DFT results

A15 PtTa3, neutral Ta vacancy defect, Ta-rich environment, 32 atoms per supercell by DFT-HSE06 (remark: doubtful: it includes the strain energy of another functional's geometry) -> E_f 2.39 eV
Sn2Sb2Se5 (P-3m1), neutral Se-on-Sb antisite, 36-atom cell, from the pure elements by r²SCAN+rVV10 -> E_f 1.21 eV